Task: estimate the DFT (PBEsol) result for a neutral germanium vacancy in TiSnGe2O8 (No. 65) (supercell size: 24 atoms) (remark: doubtful: the moment doesn't fit the electron count, so bands are partly filled on this k-mesh).
Answer: total spin moment per cell 2.547 μ_B and maximum atom-resolved spin moment 0.511 μ_B

Q: What does r2SCAN+D4 give for wurtzite AlP?
A: The V/N is 20.4 Å³ per atom.

Q: What does DFT (PBEsol) give for the TiS(10-10) surface (No. 194) (film thickness 8.5 Å)?
A: The DOS near E_F (about ±0.2 eV) is 1.168 states/eV per atom.

Task: estimate the WC result for the Ga3P2As(11-20) surface (No. 156) (film thickness 7.8 Å).
Answer: surface energy σ 0.77 J m-2

Task: estimate the DFT (PBE) result for the (010) surface of SrCaSn (Pnma) (7.7 Å film) (remark: doubtful: it includes the strain energy of another functional's geometry).
Answer: surface energy σ 0.71 J m-2

Task: estimate the PBE+D3(BJ) result for Li3Ga2AlS3O3 (P1).
Answer: average electron effective mass 0.84 m0

Q: What does DFT-LDA give for the LiAg2Ge(110) surface (No. 225) (film thickness 4.5 Å)?
A: The DOS near E_F (about ±0.2 eV) is 0.343 states/eV per atom.

Task: estimate the r2SCAN meta-GGA result for a film with its surfaces parallel to the (110) planes of LiAg (ca. 13 Å thick, outermost lithium exchanged for hafnium).
Answer: workfunction 3.93 eV

Task: estimate the r2SCAN meta-GGA result for a neutral Al-on-Ga antisite (site 2 of 3) in InGa3AlAs5 (Cm) (30-atom cell, from the pure elements) (remark: doubtful: it includes the strain energy of another functional's geometry).
Answer: formation enthalpy -0.34 eV

Q: What does PBE+rVV10L give for the ZrCuSiP(100) surface (No. 129) (film thickness 3.6 Å)?
A: The DOS near E_F (about ±0.2 eV) is 0.413 states/eV per atom.

Q: What does DFT (PBEsol) give for the rock salt LaSb(001) surface (film thickness 9.8 Å)?
A: The theoretical energy gap is 0.00 eV.
In the lab, bulk LaSb (NaCl type, Fm-3m) shows a band gap of 0 eV (a metal, no gap).

Q: What does DFT (PBEsol) give for the (11-20) surface of TaVN2 (P-6m2) (8.5 Å film)?
A: The total magnetic moment per atom is 0.15 Bohr magnetons per atom.